Simulation summary

| formula | system | theory | remark | result |
|---|---|---|---|---|
| Si0.5Ge0.5(100)-(2×1) with one H per dimer atom | etch step (*Ge)2(*GeH)SiH + Cl2(g) → (*Ge)2SiHCl + *GeHCl (Cl2 breaking the Si-Ge dimer bond), at a site where one Si atom starts bonded to H at 1.49, Ge at 2.38, Ge at 2.39, Ge at 2.44 Å, 1.22 nm² cell | r2SCAN+rVV10 | one random arrangement of the alloy | Si-Cl separation at the saddle point (bond formed in the reaction) 4.65 Å; Ge-Cl separation at the saddle point (bond formed in the reaction) 2.73 Å; Cl···Cl separation in the transition state, a bond that is broken 2.26 Å; r(Si-Ge) at the TS, bond broken 2.72 Å; lower bound on the imaginary frequency of the transition state 121 cm⁻¹ |
| amorphous InGaZnO4 containing one interstitial O2 molecule | at a site beside a void where it rests at charge 0 as a triplet O2 molecule, with O bonded to no metal, and O bonded to Zn at 2.25 Å, Fermi level at the conduction band minimum, against O2 gas | DD-PBE0 | a learned potential made the glass; not checked against measurements, and a related check on crystals missed; without dispersion; one site in one model | formation energy of the defect in the 0 charge state 1.59 eV; formation energy of the defect in the -1 charge state 0.35 eV; formation energy of the defect in the -2 charge state -0.48 eV |
| product complex of the gas-phase protolysis Al(CH3CH(CH3)O)(CH3)2 + HI → Al(CH3)2I + CH3CH(CH3)OH | singlet | ωB97X-D3(BJ) | - | distance between the Al and O atoms whose bond is broken in the reaction 1.95 Å; Mayer bond order (MBO) of the Al–O bond cleaved during the reaction 0.50; distance between the H and I atoms whose bond is broken in the reaction 3.66 Å; Mayer bond order (MBO) of the H–I bond cleaved during the reaction 0.00; d(Al–I) for the bond formed by the reaction 2.54 Å; Mayer bond order of the Al–I bond formed in the reaction 0.95 |
| wurtzite GaN with Gd on 8.33% of the cation sites | (0001) film at -3% biaxial strain, one quasi-random Ga44Gd4N48 cell, single domain | r2SCAN+rVV10 | not checked against measurements | piezoelectric tensor element e33 0.52 C/m²; piezoelectric tensor element e31 -0.70 C/m²; piezoelectric tensor element e15 -0.51 C/m²; piezoelectric modulus e31,f of a laterally clamped film -0.86 C/m² |
| HCl attack on a GeF3-OSiH3 cluster representing oxidized SiGe with Ge–O bond rupture in aqueous medium | 3 further explicit waters, etchant at 1 mol/L, its parts already together, an alternative to the lowest path found, associative path | ωB97M-V/C-PCM//B3LYP-D4 | this method missed its lab check; rough, as a constrained structure stands in for a saddle | Δ‡G at 25 °C (greatest increase from the reactants or any preceding local minimum) 45.6 kJ mol⁻¹ |
| wurtzite CoO(0001) with 5.7 bridging OH per nm² (a model of cobalt's native oxide) | reaction [C2H3O2]* + Hf(NMe2)4 → NMe2* + [C2H3O2]Hf(NMe2)3* (Hf(NMe2)4 = tetrakis(dimethylamido)hafnium) at a full inhibitor layer of acetic acid (bound by AcOH + OH* → C2H3O2* + H2O; 5.7 per nm²), less one molecule per cell,, 1.40 nm² cell | r2SCAN+rVV10 | other bonds change too | TS bond length of the reacting Hf–O pair 2.19 Å; TS bond length of the reacting N–Co pair 1.95 Å; TS bond length of the reacting Hf–N pair 3.18 Å |
| gaseous Zn(allyl)Me | name: (allyl)(methyl)zinc | ωB97M-V//ωB97X-D3(BJ) | the ion is at best metastable | Zn(4s) character of the attached electron's orbital at the anion's equilibrium geometry 33 %; C(2p) character of the attached electron's orbital at the anion's equilibrium geometry 17 %; C(2s) character of the attached electron's orbital at the anion's equilibrium geometry 6 %; contribution from outside the free atoms' occupied shells to the extra electron's orbital in the optimised anion 42 %; r_rms (added-electron orbital, anion at its optimized geometry) 2.9 Å |
| TiN(111) slab capped by a complete O plane in place of the next N plane, with one O–H bond per three capping O atoms | surface O atom (bonded to 3 Ti, and to In of the adsorbate; level with the adsorbate-free surface's top heavy atom) beside intact adsorbed InMe3, coverage 1.08 per nm² | r2SCAN on r2SCAN+rVV10 geometries | an idealized termination | O Bader charge (ground state) -1.28 e; Bader charge of O with the core hole (hole charge included) -0.84 e |
| SiH4 adsorbed on Cu(111) | - | r2SCAN+rVV10//rev-vdW-DF2 | the same calculation in rev-vdW-DF2 missed its lab check on binding energies | harmonic Gibbs free energy of adsorption at 10 Pa and 200 °C 0.42 eV; harmonic Gibbs free energy of adsorption at 10 Pa and 300 °C 0.64 eV; harmonic Gibbs free energy of adsorption at 10 Pa and 400 °C 0.86 eV |
| pristine Mo(110) | reaction Mo(NtBu)2(NMe2)2 → Mo(NtBu)2(NMe2)* + NMe2* (Mo(NtBu)2(NMe2)2 = bis(tert-butylimido)bis(dimethylamido)molybdenum) at a full inhibitor layer of (dimethylamino)trimethylsilane (bound by SiMe3(NMe2) → SiC5H14N* + ½ H2; 2.0 per nm²), 1.54 nm² cell | optB88-vdW//r2SCAN+rVV10 | not checked against measurements; the inhibitors move aside, over an unknown barrier | apparent barrier (transition state vs. separated reactants) 0.89 eV; energy barrier with respect to the adsorbed state 2.13 eV; change in transition-state energy on inhibition, inhibited minus uninhibited, most favourable site on each surface 4.91 eV |
| amorphous InGaZnO_x (In/Ga/Zn molar ratio 2/1/3) | Zn atom (neighbours O at 1.88 and 1.96 Å; H at 1.59 Å; nearest metal Zn at 2.66 Å; 1.59 Å from the defect) at an O vacancy holding two H (charge +2; as one H on metal and a hydroxyl; the missing O was bonded to 1 In and 2 Zn; nearest metals Zn at 1.9 Å, In at 2.2 Å, Zn at 2.4 Å, In at 3.1 Å and Zn at 3.6 Å) | HSE06 on r2SCAN geometries | such values missed their lab check; a learned potential made the glass | nuclear quadrupole coupling constant C_Q of ⁶⁷Zn 54.4 MHz; η_Q 0.45 |
| TiCl4 on AlN(0001) where there are three F to every four outermost Al atoms | coverage 1.00 per nm², intact | r2SCAN+rVV10 | the slab has an unscreened polarization field; a bond of the surface opens | shortest Cl-Al bond length between adsorbate and surface 2.29 Å; shortest Ti-F bond length between adsorbate and surface 2.02 Å; largest Δd(Ti-Cl) on adsorption 0.375 Å |